- F2In (1 1 -1) [C2/c], half a layer of In termination above F: r2SCAN meta-GGA outer atoms move out from slab middle (In) -0.01 Å
- CuSeTe [Pnma]: r²SCAN+rVV10 nearest neighbours (Cu–Se) 2.48 Å, nearest neighbours (Te–Se) 2.61 Å